Simulation summary

[r2SCAN] ZrPt3Al2 (space group P63/mmc): principal EFG component Vzz at the Zr site = -6.90 ×10²¹ V/m², ηQ(Zr) = 0.00, unsigned quadrupole coupling constant (QCC) of Zr = 29.4 MHz, highest-frequency Zr NQR line = 8.81 MHz, principal EFG component Vzz at the Al site = 1.57 ×10²¹ V/m², ηQ(Al) = 0.00